Simulation summary

Task: estimate the r2SCAN meta-GGA result for Ba2EuNbO6 in C2/c.
Answer: rms displacement along one axis at 298 K (Ba) 0.095 Å, rms displacement along one axis at 298 K (Eu) 0.066 Å, rms displacement along one axis at 298 K (Nb) 0.061 Å and rms displacement along one axis at 298 K (O) 0.115 Å

Q: What does r2SCAN meta-GGA give for Zn3GaCr8S16 in R3m?
A: The rms displacement along one axis at 0 K (Zn) is 0.045 Å, the rms displacement along one axis at 0 K (Ga) is 0.041 Å, the rms displacement along one axis at 0 K (Cr) is 0.041 Å and the rms displacement along one axis at 0 K (S) is 0.047 Å.

Task: estimate the r2SCAN+U result for double perovskite Bi2FeCrO6.
Answer: rms displacement along one axis at 0 K (Bi) 0.032 Å, rms displacement along one axis at 0 K (Fe) 0.039 Å, rms displacement along one axis at 0 K (Cr) 0.036 Å and rms displacement along one axis at 0 K (O) 0.057 Å

Q: What does r2SCAN meta-GGA give for VRh3 in Pm-3m (absolute temperature 300 K)?
A: The frequency below which heat is carried (50%) is 144 cm-1 and the frequency below which heat is carried (90%) is 197 cm-1.

Q: What does r2SCAN+U give for Ba3MnRu2O9 in P-3m1?
A: The mean phonon frequency (Ba) is 110 cm-1, the mean phonon frequency (Mn) is 184 cm-1, the mean phonon frequency (Ru) is 254 cm-1 and the mean phonon frequency (O) is 378 cm-1.

Q: What does r2SCAN meta-GGA give for Ag3Ge5P6 in I-43m?
A: The mean phonon frequency (Ag) is 87 cm-1, the mean phonon frequency (Ge) is 178 cm-1 and the mean phonon frequency (P) is 300 cm-1.

Q: What does r2SCAN+rVV10 give for ZrTeSeS in P2_1/m (absolute temperature 600 K)?
A: The cubic forces at classical thermal displacements percent of harmonic is 25, the four phonon percent of heat carrying phonons scattering is 9 and the tunnelling percent of conductivity is 7.

Q: What does r2SCAN+rVV10 give for ScInS3 in Cmc2_1?
A: The highest phonon frequency is 406 cm-1, the highest longitudinal phonon frequency at gamma is 406 cm-1, the mean phonon frequency is 209 cm-1, the Debye temperature of the mean phonon frequency is 400 K, the widest phonon gap is 0 cm-1 and the zero point energy is 38.8 meV/atom.

Q: What does r2SCAN+rVV10 give for PtGeO4 in C2/m (absolute temperature 600 K)?
A: The lattice thermal conductivity (a) is 9.6 W/(m K), the lattice thermal conductivity (b) is 41 W/(m K) and the lattice thermal conductivity (c) is 31 W/(m K).

Q: What does r2SCAN meta-GGA give for Sr3MoO6 in R-3?
A: The highest polar longitudinal frequency is 683 cm-1.

Task: estimate the r2SCAN meta-GGA result for ScVCo2Sb2 in Pmn2_1.
Answer: largest shear thickness coupling k2 7.4 %, largest clamped film e31f 1.29 C/m² and largest harvesting figure 5.9 GPa

Q: What does r2SCAN meta-GGA give for Sc4RuPd3 in P4/mmm?
A: The plasma energy is 5.5 eV, the root mean square Fermi speed is 0.66 ×10⁶ m/s, the coupling weighted logarithmic mean phonon energy is 13 meV, the coupling weighted root mean square phonon energy is 17 meV, the lambda times mean square phonon energy is 65 meV² and the phonon energy below which half of lambda lies is 11 meV.